Calculated properties

Formula; Space group; Case; Theory; Remark; Semi-local DFT electron affinity (EA) [eV]; Ionization potential (semilocal DFT) [eV]
Ag4HgGe2S7; Cc; (30-2) surface; r2SCAN+rVV10; "from the mean of two faces 0.4 eV apart; a learned potential puts a cut that couldn't be used 0.12 J/m² lower"; 5.08; 6.01